Simulation summary

formula & case & functional & remark & ΔE_diss(0 K) [eV] \\
\hline
CH2Br⁺ + H dissociation pathway of isolated CH3Br⁺ & - & ωB97M-V//ωB97X-D3(BJ) & not checked against measurements & 2.53 \\
gas-phase dissociation Mo(MeCp)(NO)⁻ → Mo(NO) + MeCp⁻ & - & ωB97M-V//ωB97X-D3(BJ) & not checked against measurements; spin-contaminated & 3.26 \\
the gas-phase dissociation HCHO⁺ → CH2⁺ + O & - & ωB97M-V//ωB97X-D3(BJ) & not checked against measurements & 7.23 \\
gas-phase dissociation c-C4H2F4⁻ → C4H2F3⁻ (SMILES F[C]1C=CC1(F)F) + F & parent molecule: 3,3,4,4-tetrafluorocyclobutene & ωB97M-V//ωB97X-D3(BJ) & not checked against measurements & 3.83 \\
gas-phase reaction Ir(O2CH)3⁻ → Ir(O2CH)2 + O2CH⁻ & - & ωB97M-V//ωB97X-D3(BJ) & not checked against measurements & 1.81 \\
reaction Ti(NH2)⁺(g) → Ti⁺(g) + NH2(g) & - & ωB97M-V//ωB97X-D3(BJ) & not checked against measurements; unsure, as CCSD(T) disagrees & 3.71 \\
the gas-phase dissociation ZrCpBr2⁻ → ZrCpBr + Br⁻ & - & ωB97M-V//ωB97X-D3(BJ) & not checked against measurements; a ground state's spin is unsure & 2.31 \\
gas-phase dissociation WCl5(PMe3)⁻ → WCl4(PMe3) + Cl⁻ & - & ωB97M-V//ωB97X-D3(BJ) & not checked against measurements & 2.28 \\
AsF2⁺ + Cl dissociation pathway of isolated AsF2Cl⁺ & - & ωB97M-V//ωB97X-D3(BJ) & not checked against measurements & 1.04 \\
gas-phase reaction Ga(OH)3⁻ → Ga(OH)2 + OH⁻ & - & ωB97M-V//ωB97X-D3(BJ) & not checked against measurements & 3.15 \\
the gas-phase dissociation Mo(dmae)⁻ (rearranged) → Mo⁻ + dmae & dmae: 2-dimethylaminoethoxo & ωB97M-V//ωB97X-D3(BJ) & not checked against measurements; a ground state's spin is unsure & 3.18 \\
gas-phase dissociation AlH2(NHMe)⁻ → AlH2⁻ + NHMe & - & ωB97M-V//ωB97X-D3(BJ) & not checked against measurements; the ion is at best metastable & 3.04 \\
Cl + F⁻ dissociation channel of gas-phase ClF⁻ & - & ωB97M-V//ωB97X-D3(BJ) & not checked against measurements & 1.67 \\
gas-phase dissociation InMe(Me-amd)⁺ → InMe + Me-amd⁺ (rearranged) & Me-amd: N,N'-dimethylacetamidinato & ωB97M-V//ωB97X-D3(BJ) & not checked against measurements & 4.74 \\
the gas-phase dissociation SiHCl2I⁻ → SiCl2I + H⁻ & - & ωB97M-V//ωB97X-D3(BJ) & not checked against measurements & 3.95 \\
the gas-phase dissociation Sn(vinyl)2⁺ → Sn(vinyl)⁺ + C2H3 & - & ωB97M-V//ωB97X-D3(BJ) & not checked against measurements & 1.76 \\
the gas-phase dissociation Hf(MeCp)Me⁻ → Hf(MeCp)⁻ + CH3 & - & ωB97M-V//ωB97X-D3(BJ) & not checked against measurements; a ground state's spin is unsure & 3.27 \\
the gas-phase dissociation AlMe(NMe2)⁺ → Al(NMe2) + CH3⁺ & - & ωB97M-V//ωB97X-D3(BJ) & not checked against measurements & 5.16 \\
the gas-phase dissociation IrCp(OH2)⁺ → IrCp + H2O⁺ & - & ωB97M-V//ωB97X-D3(BJ) & not checked against measurements & 7.69 \\
the gas-phase dissociation HfCl3(NH2)⁻ → HfCl2(NH2) + Cl⁻ & - & ωB97M-V//ωB97X-D3(BJ) & not checked against measurements & 2.38 \\
gas-phase dissociation FeCpCl(CO)⁻ → FeCl(CO) + Cp⁻ & - & ωB97M-V//ωB97X-D3(BJ) & not checked against measurements; a ground state's spin is unsure & 2.47 \\
Cl⁺ elimination from TiCl3(NCO)⁺ in vacuum to yield TiCl2(NCO) & - & ωB97M-V//ωB97X-D3(BJ) & not checked against measurements & 5.73 \\
TiCl⁺ + Br dissociation pathway of isolated TiClBr⁺ & - & ωB97M-V//ωB97X-D3(BJ) & not checked against measurements & 3.08 \\
the gas-phase dissociation Cu(NH3)⁻ → Cu⁻ + NH3 & - & ωB97M-V//ωB97X-D3(BJ) & not checked against measurements; the ion is at best metastable & -0.33 \\
F⁺ elimination from MoO2F⁺ in vacuum to yield MoO2 & - & ωB97M-V//ωB97X-D3(BJ) & not checked against measurements & 13.65 \\
gas-phase dissociation GaMeBr2⁺ → GaMeBr + Br⁺ & - & ωB97M-V//ωB97X-D3(BJ) & not checked against measurements & 5.60 \\
gas-phase dissociation Pt(MeCp)Me2⁻ → Pt(MeCp)Me + CH3⁻ & - & ωB97M-V//ωB97X-D3(BJ) & not checked against measurements; a ground state's spin is unsure & 4.11 \\
gas-phase dissociation SeH(vinyl)⁺ → SeH + C2H3⁺ & - & ωB97M-V//ωB97X-D3(BJ) & not checked against measurements & 2.98 \\
gas-phase dissociation MoCl3(NMe2)⁺ → MoCl3⁺ + NMe2 & - & ωB97M-V//ωB97X-D3(BJ) & not checked against measurements & 4.23 \\
reaction Rh(CO)(PF3)⁺(g) → Rh(PF3)(g) + CO⁺(g) & - & ωB97M-V//ωB97X-D3(BJ) & not checked against measurements & 7.86 \\
gas-phase dissociation Si(vinyl)Cl3⁻ → Si(vinyl)Cl2 + Cl⁻ & - & ωB97M-V//ωB97X-D3(BJ) & not checked against measurements & 1.55 \\
Cl⁺ elimination from SiCl4⁺ in vacuum to yield SiCl3 & - & ωB97M-V//ωB97X-D3(BJ) & not checked against measurements & 6.35 \\